{"formula": "hcp calcium (0001)", "case": "19.2 Å film", "xc": "HSE06", "calculated energy band gap [eV]": 0.0, "lab value": "bulk Ca (fcc, Fm-3m): band gap 0 eV (a metal, no gap)"}
{"formula": "Cu1 Sr2 (1 0 1)", "sg": "No. 140", "case": "12.9 Å film", "xc": "HSEsol", "calculated energy band gap [eV]": 0.0}
{"formula": "Ca2Pd2In3", "case": "(110) film, about 8 Å thick (on the ordered crystal's own axes), with Ba for the outermost Ca", "xc": "BEEF-vdW", "calculated energy band gap [eV]": 0.0}
{"formula": "Ga3 La1 Rh1", "sg": "No. 107", "xc": "HSE06", "calculated energy band gap [eV]": 0.0}
{"formula": "TlTaSe3", "sg": "Pnma", "case": "(010) surface, 3.6 Å film", "xc": "HSE06", "calculated energy band gap [eV]": 1.7}
{"formula": "C1 N1 Zr4 (1 1 0)", "sg": "No. 109", "case": "8.1 Å film", "xc": "v2-sregTM", "calculated energy band gap [eV]": 0.0}
{"formula": "Ir1 P1 Zr1 (10-10)", "sg": "No. 189", "case": "11.0 Å film", "xc": "r²SCAN", "calculated energy band gap [eV]": 0.0}
{"formula": "Pt2Cu", "sg": "Pnma", "case": "(001) surface, 8.1 Å film", "xc": "HISS+SOC", "calculated energy band gap [eV]": 0.0}
{"formula": "CrRu3", "sg": "Pmmn", "case": "(100) surface, 8.4 Å film", "xc": "PBEsol", "calculated energy band gap [eV]": 0.0}
{"formula": "Cd2 Hg1 Se1 Te2", "sg": "No. 8", "xc": "r²SCAN", "calculated energy band gap [eV]": 0.5}
{"formula": "Hg3 S2 Te3 Zn2", "sg": "No. 8", "xc": "HSE06", "calculated energy band gap [eV]": 0.0}
{"formula": "MoPt2-type WPt2 (0 1 0)", "case": "7.9 Å film", "xc": "PBEsol", "calculated energy band gap [eV]": 0.0}